Simulation summary

LDA run on tetragonal MoAgNi2 (space group I-4m2, no. 119), same cell size and shape as MoRuNi2 finished: density of states within about 0.2 eV of the Fermi energy = 1.089 states/eV per atom, average electron speed at the Fermi level = 2.257 10⁵ m/s, maximum site-projected spin moment = 0.000 μ_B